We ran PBEsol ΔSCF on HSE06 geometries on a Si atom (bonded to 4 O at 1.61 to 1.62 Å; bonded to the added O; 3.4 Å into the amorphous SiO2 from the interface) at interstitial O (charge -1; spin moment 1 μB; 4.1 Å into the amorphous SiO2 from the interface) in a stack of (001)Si/SiO2 structure at 1.5% equibiaxial compressive strain (remark: atoms' shifts narrowly missed their lab check; one small model of the interface; includes a wider rearrangement of the stack; atoms move off their sites; a lower structure may be missing; the frozen core made Si's shifts 12% too large in test molecules) and found that its final-state term of ΔEB(Si 2p) relative to the same atom in the defect-free model is -0.02 eV.